DFT results

r2SCAN + SOC run on CaBi2SnO6 in R3 finished: hole-band spin splitting = 6 meV, spin splitting ΔCB = 340 meV, spin-splitting coefficient αCB = 1.1 eV Å
r²SCAN run on Cu2Au6Ge in C2/m finished: bare intraband plasma frequency ħω_p = 5.89 eV, smallest eigenvalue of the unscreened plasma frequency tensor = 5.43 eV, −Re(ε)/Im(ε) at a wavelength of 633 nm = 1.1, solar energy absorption of an opaque layer = 25 %, visible transmittance T_vis at a film thickness of 10 nm = 33 %, hyperbolic bandwidth = 0.00 eV
r2SCAN+U run on Ca3Fe2(SeO3)6 in R-3c finished: band gap pressure coefficient = -5.6 meV/GPa, theoretical band gap volume deformation potential = 0.30 eV, theoretical logarithmic volume derivative of the minimum direct bandgap = -0.29 eV, logarithmic volume derivative of the magnetic moment = 0.00, bulk modulus under hydrostatic loading = 54.1 GPa
r²SCAN run on Sr2Pd2Zn in Immm finished: imaginary dielectric function ε2 (interband only) at 3 eV = 6.1, imaginary dielectric function ε2 (interband only) at 5 eV = 3.8
r²SCAN run on Sc3Pt2Sn3 in P-62m finished: DOS at EF with SOC = 0.42 per eV per atom
r²SCAN run on Pd6Cu5Ag in Cmmm finished: ρλ product along the least favorable axis = 11.9 ×10⁻¹⁶ Ω m²
r²SCAN run on strontium titanium trioxide in R-3c finished: energy offset between the first and second valence bands = 0.00 eV
r²SCAN run on CaSF in Cmce finished: energy offset between the first and second valence bands = 1.63 eV
r²SCAN run on Ba2CaSi4B2O14 in I-42m finished: band gap pressure coefficient = 52.8 meV/GPa, theoretical band gap volume deformation potential = -4.94 eV, theoretical logarithmic volume derivative of the minimum direct bandgap = -5.26 eV, bulk modulus under hydrostatic loading = 93.5 GPa
r2SCAN+U run on Cu2FeScO4 in P-3m1 finished: mean Cu Bader volume = 15.5 Å3, mean Fe Bader volume = 8.0 Å3, mean Sc Bader volume = 8.1 Å3, mean O Bader volume = 12.4 Å3
r2SCAN+rVV10 run on CmSeBr in P21/c finished: energy above hull (E_hull) = 16 meV per atom, atomization energy per atom = 4.82 eV per atom, ρ_calc = 7.65 g/cm^3, total magnetization = 0.00 μB per formula unit, formation energy with SOC = -2.020 eV per atom
r2SCAN+U run on Li3Fe2TiO6 in P-1 finished: total magnetic moment per atom = 0.0 Bohr magnetons per atom
r²SCAN run on TaRh2Cu in Fm-3m finished: plasma frequency ωp = 3.48 eV, rms electron group velocity at EF = 5.24 ×10⁵ m/s, product of electrical resistivity ρ and carrier mean free path λ = 23.4 ×10⁻¹⁶ Ω m²
r2SCAN+rVV10 run on K2TlPbCl6 in P21/c finished: DOS at EF = 0.18 per eV per atom
r²SCAN run on BiZrTaO6 in P-31c finished: ratio of bulk to shear moduli (K/G) = 2.16, longitudinal elastic wave velocity (vl) = 5.56 km s⁻¹, shear wave velocity = 2.98 km s⁻¹, average elastic wave velocity vm = 3.32 km s⁻¹, Debye temperature = 412 K, κph,min = 1.1 W m-1 K-1
r2SCAN shifted to the HSE06 gap + SOC run on AsTeS3 in P21/c finished: n∞ = 3.62, ε_inf = 13.1, 589 nm refractive index = 3.75, double refraction at long wavelengths = 0.541, birefringence at 589 nm = 1.700, direct absorption onset at α = 1 μm⁻¹ = 0.44 eV
r2SCAN+U run on CaMn4O8 in C2/m finished: closest Mn–O contact distance = 1.88 Å, closest Ca–O contact distance = 2.38 Å
r²SCAN run on Ca7SCl12 in R-3 finished: r2SCAN Eg w/o SOC = 5.20 eV
r²SCAN run on MnCo2Ni9 in P4/mmm finished: magnetic polarization J = 1.28 T, DOS spin polarization at EF = -70 %
r²SCAN run on K3Cu2O4 in Cmcm finished: CBM effective mass = 2.00 m_e
r2SCAN+rVV10 shifted to the HSE06 gap run on Tl3PrTm2Se6 in C2/m (remark: 4f levels left out) finished: theoretical offset of the absorption onset above the band gap = 1.07 eV, direct absorption onset at α = 10 μm⁻¹ = 3.37 eV, α at 589 nm (direct transitions only) = 0.046 per μm, ideal solar cell efficiency for a 0.5 μm thick absorber with direct absorption only = 5.0 %
r²SCAN run on KCu3O2(AsO4)2 in C2/m finished: formation energy from the elements = -1.0 eV per atom
r²SCAN run on NbCoB in P-62m finished: electric field gradient (EFG) Vzz at niobium nuclei = 2.14 ×10²¹ V/m², Nb-site field-gradient asymmetry parameter = 0.23, absolute value of the nuclear quadrupole coupling constant of niobium = 16.6 MHz, frequency of the uppermost Nb NQR line = 2.75 MHz, electric field gradient (EFG) Vzz at cobalt nuclei = 1.98 ×10²¹ V/m², Co-site field-gradient asymmetry parameter = 0.02
r²SCAN run on Ta6NiAu in Pm-3 finished: plasma frequency ωp = 3.95 eV, rms electron group velocity at EF = 2.68 ×10⁵ m/s, product of electrical resistivity ρ and carrier mean free path λ = 9.63 ×10⁻¹⁶ Ω m²
r²SCAN run on tungstia in R-3c finished: theoretical Eg^dir = 1.35 eV, theoretical electronic band gap Eg with SOC included = 1.23 eV; vs experiment: WO3 (P21/c): smallest direct gap 3.5 eV (direct optical gap, photoelectrochemical); WO3 (monoclinic): band gap 2.6 eV (approximate value)
r2SCAN+rVV10 run on C7H16N2O9 in P21212 finished: ⟨q_Bader⟩(C) = 1.08 e, ⟨q_Bader⟩(H) = 0.38 e, ⟨q_Bader⟩(O) = -1.25 e, ⟨q_Bader⟩(N) = -1.17 e
r2SCAN+U+rVV10 run on Tl2WBr6 in I4/m finished: total magnetic moment per atom = 0.0 Bohr magnetons per atom
r²SCAN run on YAg3Zn in P21/m finished: imaginary dielectric function ε2 (interband only) at 0.5 eV = 94, imaginary dielectric function ε2 (interband only) at 0.75 eV = 84, imaginary dielectric function ε2 (interband only) at 1 eV = 62, imaginary dielectric function ε2 (interband only) at 1.25 eV = 48, imaginary dielectric function ε2 (interband only) at 1.5 eV = 34, imaginary dielectric function ε2 (interband only) at 2 eV = 15
r²SCAN run on Ca3RhZn3 in C2/m finished: imaginary dielectric function ε2 (interband only) at 0.5 eV = 79, imaginary dielectric function ε2 (interband only) at 0.75 eV = 42, imaginary dielectric function ε2 (interband only) at 1 eV = 30, imaginary dielectric function ε2 (interband only) at 1.25 eV = 21, imaginary dielectric function ε2 (interband only) at 1.5 eV = 17, imaginary dielectric function ε2 (interband only) at 2 eV = 12
r²SCAN run on Ta4Rh2N in Fd-3m finished: closest Ta–N contact distance = 2.20 Å, closest Ta–Rh contact distance = 2.59 Å
r2SCAN+rVV10 run on Sr2CdBr6 in P-3 finished: mean Sr Bader volume = 19.4 Å3, mean Cd Bader volume = 18.4 Å3, mean Br Bader volume = 33.4 Å3
r2SCAN+rVV10 run on AgSn3Se6 in R3 finished: intensity reflection coefficient at 450 nm = 40 %, intensity reflection coefficient at 550 nm = 40 %, intensity reflection coefficient at 633 nm = 36 %, intensity reflection coefficient at 650 nm = 36 %